hybrid DFT (HSE06) predicts that a neutral V vacancy (site 1 of 3) in V10Si6C (P-31m) (34-atom cell) has a density of states within about 0.4 eV of the Fermi energy of 0.418 states/eV per atom. DFT (PBEsol) predicts that In substituting for Mo (site 1 of 2) in β-MgMoO4 (C2/m) (1 in 4) has a lattice constant a of 10.94 Å, a cell parameter along the b axis of 8.918 Å, a c lattice constant of 7.107 Å, an average of the 4 shortest interatomic distances from the doping site of 2.021 Å and a per-atom volume change ΔV/V$_0$ of 1.696 %. DFT (PBEsol) gives a (10-10) film of SrMgAg2Ga2 (about 12 Å thick) a lattice constant a of 4.483 Å, a cell parameter along the b axis of 7.382 Å, a mean nearest-neighbor separation of 2.748 Å and a thickness t measured between outermost atomic centres of 10.33 Å. DFT (r2SCAN) predicts that a (100) slab of orthorhombic SnZnN$_2$ (Pna2$_1$) (film thickness 8.8 Å) has an electron affinity (EA) of 4.85 eV. PET-OMAD-S (machine-learned potential) gives Sn$_2$CuLa$_8$ (P-1) a bulk modulus K of 45 GPa. DFT (PBEsol) gives a neutral As monovacancy ($\mathrm{V_{As}}$) (site 3 of 4) in AlGa$_2$As$_3$ (R3) (48-atom simulation cell) (remark: doubtful) a total magnetization of the cell of 0.164 Bohr magnetons and a largest local magnetic moment (spin contribution) of 0.012 Bohr magnetons. DFT (PBEsol) predicts that neutral interstitial Li ($\mathrm{Li_{i}}$) in InIrO$_4$ (P2$_1$/c) (24-atom simulation cell) has a density of states within about 0.4 eV of the Fermi energy of 0.470 states/eV per atom. hybrid DFT (HSE06) gives Pb on the Mn site ($\mathrm{Pb_{Mn}}$) in L12 Pt$_3$Mn (1 out of 8) a spin polarization ratio near the Fermi energy of 10.32 %, a total magnetization of the cell of 36.1 Bohr magnetons and a largest local magnetic moment (spin contribution) of 4.351 Bohr magnetons. DFT (r2SCAN) predicts that the (110) surface of RhPt (I41/amd) (9.5 Å film) has a mean nearest-neighbor separation of 2.642 Å, a slab thickness between the outermost nuclei of 8.021 Å and a shortest nearest-neighbor distance of 2.605 Å. AM05 gives a neutral As-on-Na antisite ($\mathrm{As_{Na}}$) in Na$_2$KAsS$_4$ (I-42m) (32-atom cell, μ$_i$ = μ$_i$(pure element)) (remark: doubtful: it includes the strain energy of another functional's geometry) an energy of formation of 3.39 eV. TASK gives a (100) slab of ZnCd$_2$SeTe$_2$ (I-4m2) (film thickness 11.0 Å) an electron affinity (EA) of 3.14 eV. DFT (r2SCAN) predicts that VTa$_3$N$_3$ (Fmm2) has a density of states within about 0.4 eV of the Fermi energy of 0.455 states/eV per atom and a mixing enthalpy with respect to I4/mmm V$_4$N$_3$ and I4/mmm Ta$_4$N$_3$ of 1.984 meV/atom. DFT (r2SCAN) predicts that a (110) slab of Mo$_2$TaSi$_6$ (C2/m) (film thickness 8.5 Å) has a γ$_{surf}$ of 2.26 J/m2. r2SCAN+SOC gives a (100) slab of ordered Ta$_3$W$_{0.5}$Mo$_{0.5}$ (I4/mmm) (film thickness 6.9 Å) a density of states within about 0.2 eV of the Fermi energy of 1.189 states/eV per atom. DFT (r2SCAN) gives a (11-20) slab of Pd$_5$Pt (P-6m2) (film thickness 8.2 Å) a theoretical band gap of 0.00 eV. DFT (LDA) gives L12 AlCu$_3$ a density of states within about 0.4 eV of the Fermi energy of 0.292 states/eV per atom.